Formula & System & Theory & Remark & Filled Kohn-Sham level of H relative to the conduction band minimum (charge -1) [eV] \\
\hline
interstitial H in amorphous In-Ga-Zn oxide (In:Ga:Zn = 2:1:3) & mean over sites & DD-PBE0 & a learned potential made the glass; leaves out levels buried in the valence band, so may be too shallow & -2.53 \\
interstitial H in amorphous Ga2O3 & mean over sites & DD-PBE0 & a learned potential made the glass; leaves out levels buried in the valence band, so may be too shallow & -4.24 \\